Calculated properties

Within DFT-PBEsol, the band of the Si-O stretch of O bonded to two Al and Si (one mode per cell) at the reacting site before the step O-H* + O-SiMe2(NMe2)* → (O)2SiMe2* + HNMe2 (earlier: SiMe2(NMe2)2 binds at O-H and loses NMe2 as HNMe2) on hydroxylated α-Al2O3(0001), with 15.3 bridging OH per nm² (1.4 nm² cell) (remark: such values missed their lab check in r2SCAN+rVV10) is found to have an ω<sub>harm</sub> of 896 1/cm.
Within DFT-r2SCAN, K migration by the vacancy mechanism in HfB2 (P6/mmm) (on Hf's site, paired with a vacancy of Hf) (remark: this method missed its lab check; may not be converged with the cell's size) is found to have an extrinsic diffusion activation energy (fixed vacancy concentration) of 5.98 eV.
An In atom (neighbours O at 2.06, 2.10, 2.16, 2.22 and 2.29 Å; nearest metal Ga at 2.84 Å; 2.72 Å from the defect) at an O vacancy holding one H (charge 0; as H on metal; the missing O was bonded to 3 In and 1 Ga; nearest metals Ga at 1.7 Å, In at 2.2 Å, In at 2.7 Å, In at 2.8 Å and Ga at 3.5 Å) in a-InGaO (In:Ga = 1:1) was studied in LAK on r2SCAN geometries (remark: not checked against measurements; a learned potential made the glass; the isotropic part lacks core polarization; this form is never the stable one in HSE06), where its isotropic hyperfine parameter a for In-115 equals 623 MHz, its smallest-magnitude principal value of the ¹¹⁵In hyperfine tensor equals 584 MHz, its middle eigenvalue of the In-115 hyperfine matrix (ordered by magnitude) equals 592 MHz and its ¹¹⁵In hyperfine coupling tensor principal component (largest in magnitude) equals 693 MHz.
Within PBEsol ΔSCF on r2SCAN geometries, a defect pair of a substitutional yttrium impurity at the zirconium site and a missing oxygen atom (YZr–VO) in monoclinic ZrO<sub>2</sub> (P2<sub>1</sub>/c, #14) (charge +1, on the O site with 3 Zr at 2.05 to 2.16 Å, atom: Zr with 6 O at 2.04 to 2.16 Å, 2.3 Å from the defect) (remark: such values missed their lab check, which had only other elements) is found to have a ΔBE(Zr 3d) vs. defect-free bulk of 0.33 eV.
a Ge dangling bond (backed by three Ge) near the interface of GeO2 on Ge(001) (0.9 Å into the Ge from interface 1, total charge 0, reaction: Ge-F + H2O → Ge-OH + HF) was studied in HISS (remark: one path at one site in one model; an end point may not be fully relaxed; HSE06 and r2SCAN have different tops; not checked against measurements), where its ΔE‡ (forward) equals 0.80 eV and its E<sub>TS</sub> − E<sub>FS</sub> equals 0.69 eV.
A substitutional tantalum impurity at the gallium site (TaGa) in ZnInGaO<sub>4</sub> (R3m, #160) (ordered model, q = +2, n<sub>def</sub> = 1×10²⁰ cm⁻³, without phonon-carrier scattering) was studied in r2SCAN + T-matrix and Boltzmann transport (remark: this method missed its lab check on dopants that give free carriers; the defect's scattering is probably a little low; the real, disordered material conducts heat much less well), where its mean phonon-defect scattering rate τ⁻¹ at a frequency of 1.5 THz equals 3.8 ns⁻¹.
Within r2SCAN+rVV10//rev-vdW-DF2, MoCl<sub>4</sub>* + Si* → MoCl<sub>3</sub>* + SiCl* over Mo(321) at an Si precoverage of 5.4 per nm² (simulation cell of 1.11 nm² in the surface plane) (remark: the same calculation in rev-vdW-DF2 missed its lab check on clean surfaces' barriers; it may split as it lands) is found to have an activation energy relative to the separately adsorbed reactants of 0.33 eV.
Within r2SCAN+rVV10//rev-vdW-DF2, the reaction 19 HfSi(s) + HfCp2Cl2(g) → 19/2 HfSi2(s) + 10 HfC(s) + 1/2 HfCl4(g) + 5 H2(g) (remark: this method missed its lab check, putting depositions too far uphill) is found to have a ΔE<sub>elec</sub> of reaction of -4.81 eV, a Gibbs reaction energy at 200 °C, all gases at 1 bar each of -8.77 eV, a Gibbs reaction energy at 300 °C, all gases at 1 bar each of -9.28 eV and a Gibbs reaction energy at 400 °C, all gases at 1 bar each of -9.82 eV.
the gas-phase reaction SiF<sub>4</sub> + H<sub>2</sub>O<sub>2</sub> → SiF<sub>3</sub>OOH + HF was studied in CCSD(T)//ωB97X-D3(BJ) (remark: the same calculation in ωB97M-V missed its lab check on activation energies), where its enthalpy of the singlet transition state relative to the separated reactants at 298 K equals 125.3 kJ/mol.
the step Ti(CH<sub>3</sub>C(CH<sub>3</sub>)O)* → Ti* + CH<sub>3</sub>C(CH<sub>3</sub>)O* on the Si/Ti-terminated Ti<sub>5</sub>Si<sub>3</sub>(0001) surface was studied in harmonic transition-state theory on RPBE//rev-vdW-DF2 (remark: the program warned about an electronic state), where its log10 of the reverse reaction rate per site in s⁻¹ at unit coverages and 300 °C equals 5.8.
Within DFT-PBEsol, the band of the antisymmetric C-H stretch of CH3 bonded to Si (2 modes per cell) at the reacting site after the step SiH3CH3(g) → SiH2CH3* + H* (at the two atoms of one dimer (bare Si and bare Si)) on clean Si<sub>0.5</sub>Ge<sub>0.5</sub>(001)-2×1 (lateral cell size 2.5 nm²) (remark: not checked against measurements; the product may have lower forms; rough, from few k-points) is found to have an infrared band strength per cell, summed over the two in-plane axes of 4.4 km/mol.
Within ωB97M-V//ωB97X-D3(BJ), the gas-phase reaction Si(CH<sub>3</sub>)<sub>4</sub> + HI → SiI(CH<sub>3</sub>)<sub>3</sub> + CH<sub>4</sub> (remark: this method missed its lab check on activation energies) is found to have an enthalpy of the singlet transition state relative to the separated reactants at 298 K of 133.1 kJ/mol.